Calculated properties

Formula	Space group	Case	Functional	Remark	Result
Pt7Ni	Fm-3m	under uniaxial strain of -3% in the [111] direction	HSEsol	doubtful	mean atomic volume 14.4 Å3/atom
CoNiCu	P3m1	-	PBEsol+SOC	-	density of states within about 0.2 eV of the Fermi energy 1.074 states/eV per atom; largest atomic spin magnetic moment 1.567 μB; maximum absolute m_orb over all atomic sites 0.067 μB